Simulation summary

According to RPBE//rev-vdW-DF2, SiH$_{3}$Cl* dissociation into SiH$_{3}$* and Cl* on Si-terminated Mo$_{3}$Si(110) with 7.4 preadsorbed Br atoms per nm² (1.35 nm² cell) (remark: not checked against measurements; the layer rearranges into a higher form than its reference, and a lower one may exist; an adsorbed state may be short-lived) has a ΔE$_{r}$ (each adsorbed species calculated separately) of 2.26 eV. According to optB88-vdW//rev-vdW-DF2, CCHCHCC* → CHCC* + CHC* on Si-terminated Mo$_{5}$Si$_{3}$(110) (remark: not checked against measurements) has a ΔE$_{r}$ (each adsorbed species calculated separately) of 0.68 eV. According to rev-vdW-DF2, the reaction Ru(acac)2(CO)2* + O* → Ru(acac)2(CO)* + CO2* on Ru(10-11) (acac: acetylacetonate) (remark: this method puts whole depositions too far uphill) has a ΔE$_{r}$ (each adsorbed species calculated separately) of 0.31 eV. According to RPBE//r2SCAN+rVV10, the etch step (*Ge)GeCl3 + Cl2(g) → *GeCl + GeCl4(g) (Cl2 breaking the last Ge-Ge back bond; once the site has reacted with 2 HCl) on Ge(111) with a monolayer of H (one on each outermost Ge atom) (1.25 nm² cell) (remark: not checked against measurements; may include the relief of strain in an etched pit) has a reaction energy ΔE$_{r}$ (free reactants → free products) of -2.71 eV. At the HSE06-D3(BJ)//r2SCAN+rVV10 with a ωB97M-V cluster correction level, the etch step (*Ge)GeF3 + H(g) → *Ge• + GeHF3(g) (H• breaking the last Ge-Ge back bond; once the site has reacted with 2 F2) on Si$_{0.5}$Ge$_{0.5}$(100)-(2×1) with its dimer atoms each bearing one F (1.22 nm² cell) (remark: not checked against measurements; its electronic state is in doubt; one random arrangement of the alloy) shows an energy change from the separated reactants to the products as adsorbed, desorption not included of -1.83 eV and an energy of the desorbed gaseous product relative to its adsorbed state of 0.64 eV. At the PBE0-D3(BJ) on r2SCAN+rVV10 geometries level, the reaction Ta-N + HBr → Ta-Br + H-N of one molecule with one Ta-N bond in amorphous Ta3N5 (at one 1.93 Å bond picked for a low transition state, with the attacked Ta bonded to 6 N, and the leaving N to 2 Ta at an angle of 145° to the bond) (remark: the same calculation in r2SCAN+rVV10 missed its lab check on reaction energies; a learned potential made the glass; other bonds change too; the search is unsure in glasses with a metal; the molecule falls apart with no barrier; the attacked bond doesn't fully break) shows a ΔE$_{rxn}$ (vs. free molecule + empty glass, negative = favourable) of -0.41 eV. At the optB88-vdW//rev-vdW-DF2 level, CH$_{3}$OH* → CH$_{3}$* + OH* on (CH$_{3}$)$_{3}$CN-precovered Mo(110) (2.9 (CH$_{3}$)$_{3}$CN/nm²) (1.75 nm² cell) (remark: not checked against measurements) shows a ΔE$_{r}$ (each adsorbed species calculated separately) of -2.06 eV. According to ωB97M-V//r2SCAN+rVV10, the etch step ClF3(g) → ClF (near the surface, with no covalent bond to it) + 2 F (each on 1 Ti), with the surface's O-O formed, and Ti-O parted (ClF3 breaking its Cl-F bond) on clean anatase TiO$_{2}$(001) (1.28 nm² cell) (remark: not checked against measurements; other bonds change too; the surface is metastable, as it has a lower form) has a reaction energy relative to the separated reactants of -3.57 eV. According to rev-vdW-DF2//r2SCAN+rVV10, the ligand transfer F* + SiH2Cl2 → Cl* + SiH2FCl, which hands Cl to a top Al atom (originally bonded to 3 O and 3 F) on fluorinated α-Al2O3(0001), with 15.3 F per nm² (1.37 nm² cell) (remark: not checked against measurements; a surface atom is also pulled from its site) has an energy change from the separated reactants to the products as adsorbed, desorption not included of 1.60 eV. According to RPBE//rev-vdW-DF2, the reaction SiHCH3* → SiCH3* + H* on Mo/Si-terminated tetragonal MoSi2(110) (remark: not checked against measurements) has a ΔE$_{r}$ (each adsorbed species calculated separately) of 0.14 eV. According to rev-vdW-DF2//r2SCAN+rVV10, the reaction O-Zr(NEtMe)3* + N2H4 → O-Zr(NEtMe)2(NHNH2)* + HNEtMe (co-reactant's ligand exchange; following O-H* + Zr(NEtMe)4 → O-Zr(NEtMe)3* + HNEtMe; the grafted Zr is bonded to one O and one OH of the surface) on α-cristobalite SiO$_{2}$(101) slab with 4.9 single Si–OH groups per square nanometer of surface (1.63 nm² cell) (remark: not checked against measurements; other bonds change too) has a reaction energy after byproduct desorption, relative to the separated reactants of -1.35 eV and a net energy change for adsorption plus surface reaction, starting from separated reactants and excluding product desorption of -1.33 eV. According to rev-vdW-DF2, the reaction Ni(Me-amd)* → Ni(CH3NC(CH3)NCH2)* + H* on Al-terminated Ni2Al3(10-11) (Me-amd: N,N'-dimethylacetamidinate) (remark: this method puts whole depositions too far uphill) has a ΔE$_{r}$ (each adsorbed species calculated separately) of -0.23 eV.